DFT results

Formula	Space group	System	Method	Remark	Result
oxygen vacancy (V_O) in low-density amorphous InGaZnO4 (ρ = 5.24 g/cm³)	-	Δμ = 0 relative to ½O2, EF = CBM, sample 5 with 168 atoms	r2SCAN	a learned potential made the glass; not checked against measurements; corrected for the glass's own relaxation	lowest formation energy plus long-range migration barrier (charge +2) 3.95 eV
AlH(CH3)* → Al(CH3)* + H* on the Al-terminated RuAl(100) surface	-	-	harmonic transition-state theory on rev-vdW-DF2	this method missed its lab check on barriers	log10 of the forward rate constant in s⁻¹ (200 °C) 3.3; log10 of the forward rate constant in s⁻¹ (300 °C) 4.9; log10 of the forward rate constant in s⁻¹ (400 °C) 6.1; log10 of the backward rate constant in s⁻¹ (300 °C, per site at unit coverages) 10.7
chlorinated monoclinic HfO2(-111) surface at a Cl coverage of 9.2 nm⁻²	-	reaction Hf* + 4 Cl* + CH3CN(g) → Hf vacancy + HfCl4(CH3CN)(g) at a top Hf atom (originally bonded to 4 O and 3 Cl), 1.31 nm^2 surface supercell	RPBE//r2SCAN+rVV10	not checked against measurements; includes the strain of a crowded layer; may include a rearrangement of the surface	overall reaction energy per atom removed -2.81 eV
amorphous In-Ga-Zn oxide (In:Ga:Zn = 2:1:1)	-	Ga atom (bonded to 5 O at 1.89 to 2.00 Å), defect-free, quenched sample 3	r2SCAN with semicore states	such values missed their lab check; a learned potential made the glass; the sign means little, as η is near 1	quadrupole coupling C_Q of ⁷¹Ga -13.6 MHz
elementary step Al(N(CH3)2)2* + TaF5* → Al(N(CH3)2)2F* + TaF4* over Al3Ta(110) with Al termination	-	-	RPBE//rev-vdW-DF2	this method puts whole depositions too far uphill	reaction energy (each species adsorbed separately) -0.90 eV
a single O adatom on Pd(111)	-	-	r2SCAN+rVV10	not checked against measurements; the slab's magnetism may be an artefact	adsorption energy from the free atom (negative if bound) -4.280 eV
bare ruthenium(0001)	-	reaction Ti(NMe2)4 → C8H23N4Ti* + H* (by C-H scission; Ti(NMe2)4 = tetrakis(dimethylamido)titanium) at a full inhibitor layer of acetic acid (bound by AcOH → C2H3O2* + ½ H2; 7.6 per nm²), 1.57 nm² supercell, gas pressure 10 Pa	transition-state theory on rev-vdW-DF2//r2SCAN+rVV10	not checked against measurements; from a constrained structure, not a true saddle; the inhibitors move aside, over an unknown barrier; with estimated vibrations	Arrhenius activation energy of the reaction from the adsorbed state (250 °C) 4.10 eV; log10 of the rate constant of the reaction from the adsorbed state in s⁻¹ (250 °C) -31.3; log10 of the reaction probability per collision (250 °C) -46.8
the aqueous reaction H3PO4 + SiF3(OS(O)2(OH)) → SiF3(OP(O)(OH)2) + H2SO4	-	undissociated molecules at 1 mol/L in pure water, no explicit solvent	DLPNO-CCSD(T)/CBS//B3LYP-D4 plus ωB97M-V/SMD solvation	checked against only a few measurements	Gibbs energy of reaction at 25 °C -25.6 kJ/mol
HfS2 (top)/H-MoTe2 (bottom) bilayer with antiparallel alignment and AbA BaC stacking	-	sites labeled bottom to top, uppercase for anions and lowercase for cations, strained to the same lattice parameter	r2SCAN+rVV10	not checked against measurements; rough, as the gap is nearly or fully closed	interlayer spacing between the facing atomic planes 3.350 Å; electrostatic potential step (vacuum above minus below) -102.4 mV; interlayer shear mode of rigid layers 12.4 cm-1; interlayer breathing mode of rigid layers 27.6 cm-1; electron transfer from the lower layer to the upper 3.48 ×10¹² cm⁻²
Al⁻ formation from gaseous Al(SH) by electron attachment with loss of neutral SH	-	-	B2GP-PLYP-D3(BJ)//ωB97X-D3(BJ)	not checked against measurements	thermochemical threshold energy at 0 K 3.56 eV
wurtzite GaN with Si replacing Ga at the 180° domain wall on (21-30)	-	IDB* inversion domain boundary, kinks every 2½ unit cells, wall step by motion of these kinks, defect charge +1, 1 defect per 87 Å² of wall	r2SCAN+rVV10	not checked against measurements; uncorrected for its images' field, which can attract the wall	barrier for the wall to step through the defect (easier direction) 1.677 eV; barrier for the wall to step through the defect (harder direction) 1.678 eV; highest overall climb for the wall to pass the defect (easier direction) 1.677 eV; highest overall climb for the wall to pass the defect (harder direction) 1.736 eV
a (001) superlattice of rutile TiO2 and SnO2	-	5 and 1 cation planes in turn, stress-free	r2SCAN+rVV10	not checked against measurements; the rutile cell can't hold a distortion that may lower it	energy relative to 0.833 rutile TiO2 + 0.167 rutile SnO2 47.0 meV per formula unit
Cu2O(100) with 5.6 bridging OH per 100 Å² (model for the native oxide on copper)	-	reaction O-H* + HfCp2Me2 → O-Hf(C5H5)2Me* + CH4 (HfCp2Me2 = bis(cyclopentadienyl)dimethylhafnium), simulation cell cross-section 1.43 nm²	HSE06-D3(BJ)//r2SCAN+rVV10	not checked against measurements	reaction energy (from the separated reactants to the adsorbed products) -2.80 eV; reaction energy (from the separated reactants to the separated products) -2.56 eV; desorption energy of the gaseous product 0.24 eV
Ni3Sn	Pmmn, no. 59	with b the longer of the a and b axes	r2SCAN+SOC + Boltzmann transport	the same calculation in r2SCAN missed its lab check	phonon-limited resistivity at 673 K (along a) 17.2 μΩ cm; phonon-limited resistivity at 673 K (along b) 23.5 μΩ cm; phonon-limited resistivity at 673 K (along c) 18.7 μΩ cm; phonon-limited resistivity at 673 K (averaged over directions) 19.5 μΩ cm
atomic oxygen overlayer on the platinum (111) surface	-	cell cross-section 1.29 nm^2	harmonic free energies on RPBE//rev-vdW-DF2	rough, and ignores reactions	equilibrium coverage (200 °C, under 10 Pa of O2) 2.3 per nm²; equilibrium coverage (300 °C, under 10 Pa of O2) 2.3 per nm²; equilibrium coverage (400 °C, under 10 Pa of O2) 0.0 per nm²
zinc-blende Al0.67Sc0.33N co-doped with 4.17% Be on the cation sublattice and 4.17% O on the anion sublattice	-	relaxed lattice parameters and positions (zero stress), one Al30Sc16Be2N46O2 SQS, no configurational averaging	r2SCAN+rVV10	the same calculation in HSE06 missed its lab check	theoretical band gap (counting any defect levels) 3.22 eV
monoclinic ZrO2	P21/c, no. 14	copper at the zirconium position, charge +1, spin 1, about C1 symmetry, nucleus: Zr with 7 O at 2.04 to 2.36 Å, 2.36 Å from the atom with the most spin	DD-PBE0 on HSE06 geometries	hardly checked against measurements for such a metal; a lower, rearranged state exists; the isotropic part lacks core polarization	axial ⁹¹Zr hyperfine coupling b (A∥ = a + 2b) -0.30 MHz
H at the Σ5 (310)[001] symmetric tilt grain boundary of Ir (fcc)	-	at interstitial sites, 4.28 atoms nm⁻² of solute	LAK + Landauer transport	the same calculation in r2SCAN missed its lab check on pure metals' clean boundaries; may not be converged	specific resistance added to the clean boundary's 0.026 fΩ m²; specific resistance 0.846 fΩ m²; mean electron reflection probability 63.0 %; Landauer conductance per area 0.7450 ×10¹⁵ S/m²
polar o-phase (Pca21) HfO2 (001) film with 6 layers of metal ions and vacuum on both sides	-	polar axis along c, 1×2 supercell (52 Å²) with 2 OH⁻ adsorbed on the positive surface and 2 H⁺ on the negative, 1 Si substituting for Hf in the positive surface's outermost cation layer	r2SCAN+rVV10	not checked against measurements; sensitive to the arrangement of H; the k-mesh can miss a band edge	ionisation energy (polarization's positive face) 6.64 eV; ionisation energy (polarization's negative face) 5.80 eV; electron affinity (polarization's positive face) 2.48 eV; electron affinity (polarization's negative face) 1.64 eV; theoretical band gap (counting any surface states) 4.16 eV
amorphous In-Ga-Zn-O (In:Ga:Zn = 5:1:6)	-	O atom (bonded to 1 In, 1 Ga and 2 Zn; 2.74 Å from the defect) at an O vacancy holding one H (charge +1; as H on metal; the missing O was bonded to 2 In and 2 Zn; nearest metals Zn at 1.9 Å, In at 2.0 Å, In at 2.2 Å, Zn at 2.4 Å and Zn at 3.0 Å)	HSE06 on r2SCAN geometries	such values missed their lab check; a learned potential made the glass; the sign means little, as η is near 1	quadrupole coupling C_Q of ¹⁷O -2.59 MHz
Si–N bond scission in Si(NH2)3-NHSi(CH3)3, a molecular model of SiCN, via acidic hydrolysis with H3O⁺ in water	-	3 additional explicit water molecules, 1 M etchant, associative mechanism	ωB97M-V/SMD//B3LYP-D4	this method missed its lab check	Gibbs energy of the third intermediate relative to the separated reactants (adduct, 25 °C) -84.2 kJ/mol; Gibbs energy of the fourth intermediate relative to the separated reactants (adduct, 25 °C) -31.1 kJ/mol; Gibbs energy of the fifth transition state relative to the separated reactants (H transfer, 25 °C) -26.9 kJ/mol; Gibbs energy of the fifth intermediate relative to the separated reactants (adduct, 25 °C) -62.7 kJ/mol; Gibbs energy of the product complex relative to the separated reactants (25 °C) -116.4 kJ/mol
Si(110) slab with H atoms on the remaining surface sites	-	band of the bend of GeH bonded to two Ge (one mode per cell) at the reacting site after the step GeH3* → GeH* + H2(g) (at two bonded surface atoms (Ge-GeH3 and Ge-H)), supercell cross-section 1.3 nm²	r2SCAN+rVV10	not checked against measurements; this method's intensities are noisy on Si and Ge, and weak ones by twofold or more; the product may have lower forms	infrared intensity (per cell, field normal to the surface) 4.3 km/mol
Cl⁻ formation from gaseous MoCl2Br2 by electron-induced ion-pair dissociation, leaving MoClBr2⁺	-	-	PBE0-D3(BJ)//ωB97X-D3(BJ)	not checked against measurements	thermochemical threshold energy at 0 K 8.68 eV
interstitial oxygen in amorphous indium gallium zinc oxide (In:Ga:Zn = 1:3:6)	-	at a site where it rests at charge 0 as a peroxide ion, with O bonded to Ga at 1.92 Å, Zn at 2.13 Å, Zn at 2.19 Å, and O bonded to Zn at 2.08 Å, Ga at 2.08 Å	HSE06	a learned potential made the glass; not checked against measurements, and a related check on crystals missed; a single hole may be bound too weakly; one site in one model; includes a lasting rearrangement of the glass; a lower form of another sort isn't counted	transition level below conduction band (-1/-2) 1.81 eV; transition level above valence band (-1/-2) 0.77 eV